First-principles data

compound & symmetry & method & remark & formation energy [eV per atom] \\
\hline
AgLaSi & I41md & PBEsol & - & -0.55 \\
Pb7S2Se3Te2 & R3m & PBEsol & - & -0.27 \\
Au2CuPd6Zn3 & Cmmm & MACE-MPA-0 (machine-learned potential) & - & -0.36 \\
BaO3Pd & P63mc & PBEsol & - & -1.60 \\
CHf3Zr3 & P1 & HSE06 & - & -0.29 \\
As2SiSr & I-42d & r2SCAN+D3(BJ) & - & -0.77 \\
Lu4O & Pm-3m & r2SCAN+rVV10 & - & -1.16 \\
Ag3Bi2FrRb2 & R-3m & r2SCAN & - & -0.34 \\
ordered Mg0.75Zn0.25O & P4/mmm & rMS-RPBEl & - & -2.23 \\
NbTaV & P3m1 & PET-OMat-S (machine-learned potential) & - & 0.06 \\
Be5NbO6 & C2/m & HSE06 & - & -1.88 \\
GePb5Te6 & C2/m & SCAN+rVV10 & - & -0.30 \\
Cd2ScIn3O8 & R-3m & LDA & - & -2.11 \\
AgCl2K & P-4m2 & PBEsol & - & -1.18 \\
ordered In0.5GaAl0.5NSb & Pm & PBEsol & - & -0.08 \\
BaGa2SiZn & I-4m2 & HSE06 & doubtful: it includes the strain energy of another functional's geometry & -0.32 \\
ordered W0.5Mo0.5S0.25Se1.75 & P3m1 & LAK & doubtful: it includes the strain energy of another functional's geometry & -0.60 \\
BC3Nb3Ta & Cm & PET-OMat-S (machine-learned potential) & - & -0.16 \\
ordered LiMgIn0.5Ga0.5O3 & C2 & optB86b-vdW & doubtful: it includes the strain energy of another functional's geometry & -2.33 \\
TiMo3 & Fm-3m & r2SCAN & - & -0.11 \\
Sr4Zn & I4/mmm & AM05 & - & 0.02 \\
YGaO3 & R32 & r2SCAN+D3(BJ)-ATM & - & -2.86 \\
Pd2PtCu & P4/mmm & SevenNet-0 (machine-learned potential) & - & -0.06 \\
C5Cr4 & I4/m & MACE-MPA-0 (machine-learned potential) & - & 0.43 \\
Ca2Zn2SiAl & P-6m2 & SG4 & - & -0.30 \\
Ba4BiOP & I4mm & r2SCAN & - & -1.70 \\
CaCu4In & F-43m & r2SCAN & - & -0.19 \\
Mg2CdZnO4 & I-42m & PBEsol & - & -1.93 \\
GeSSb2 & I-42d & PBEsol & - & 0.27 \\
ordered PtBr0.5Cl2.5I & Cm & PET-OMAD-S+D3(BJ) (machine-learned potential) & - & -0.56 \\
MgTa2Ti & P4/mmm & optB88-vdW & - & 0.17 \\
AlGe3Sr2 & P-6m2 & r2SCAN & - & -0.51 \\